First-principles data

Ti3BiN (Cmcm) / DFT (r2SCAN) / states at the Fermi level per eV per atom of its element (Ti 3d): 1.06 / states at the Fermi level per eV per atom of its element (Bi 6s): 0.022 / states at the Fermi level per eV per atom of its element (Bi 6p): 0.20 / states at the Fermi level per eV per atom of its element (N 2p): 0.042
La<sub>2</sub>UO<sub>6</sub> (Immm) / DFT (r2SCAN) / computed least direct gap: 2.12 eV / computed band gap with spin-orbit coupling: 1.92 eV